Computed values

When a neutral S atom on C's site in H-covered 3C-SiC(001)-2×1 (1.52 nm² cell) is calculated with RPBE//r²SCAN+rVV10 (remark: r2SCAN+rVV10 missed its lab check), the segregation energy to the second atomic layer, referenced to the eighth layer (negative if favorable) is 0.02 eV, the segregation energy from the eighth atomic layer to the fourth atomic layer (between the dimer rows) (negative if favourable) is 0.17 eV, the segregation energy from the eighth atomic layer to the fourth atomic layer (under a dimer row) (negative if favourable) is 0.65 eV and the segregation energy from layer 8 to layer 6, negative if favorable is 0.21 eV.